Calculated properties

We ran G0W0@r2SCAN on (Se2S2)(SO3F)2 (space group P-1) and found that its calculated excess of the least direct gap over the band gap by G0W0, before the exciton is 0.07 eV.
When NaCaTiTaO6 (space group Pc) is calculated with G0W0@r2SCAN, the calculated excess of the least direct gap over the band gap by G0W0, before the exciton is 0.03 eV.
When ruthenium carbide (space group F-43m) is calculated with G0W0@r2SCAN, the calculated excess of the least direct gap over the band gap by G0W0, before the exciton is 0.36 eV.
We ran G0W0@r2SCAN on As2Cl5 (space group P-1) and found that its calculated excess of the least direct gap over the band gap by G0W0, before the exciton is 0.03 eV.
When Cd2GaF7 (space group Pnma) is calculated with G0W0@r2SCAN, the calculated excess of the least direct gap over the band gap by G0W0, before the exciton is 0.08 eV.
When BaBe(CN2)2 (space group Pnma) is calculated with G0W0@r2SCAN, the calculated excess of the least direct gap over the band gap by G0W0, before the exciton is 0.02 eV.
When C16H20B2N2 (space group P21/c) is calculated with G0W0@r2SCAN, the calculated excess of the least direct gap over the band gap by G0W0, before the exciton is 0.11 eV.
When Rb3As4OBr2Cl4F7 (space group P1) is calculated with G0W0@r2SCAN, the calculated excess of the least direct gap over the band gap by G0W0, before the exciton is 0.00 eV.
When zinc-blende gallium nitride is calculated with G0W0@r2SCAN, the calculated excess of the least direct gap over the band gap by G0W0, before the exciton is 0.00 eV.
When (Se4)(SO3F)2 (space group P-1) is calculated with G0W0@r2SCAN, the calculated excess of the least direct gap over the band gap by G0W0, before the exciton is 0.00 eV.
We ran G0W0@r2SCAN on C12H11BNF3 (space group P1) and found that its calculated excess of the least direct gap over the band gap by G0W0, before the exciton is 0.02 eV.
We ran G0W0@r2SCAN on wolframite-type indium tantalate and found that its calculated excess of the least direct gap over the band gap by G0W0, before the exciton is 0.21 eV.
When CaGeSe2 (space group Pm) is calculated with G0W0@r2SCAN, the calculated excess of the least direct gap over the band gap by G0W0, before the exciton is 0.00 eV.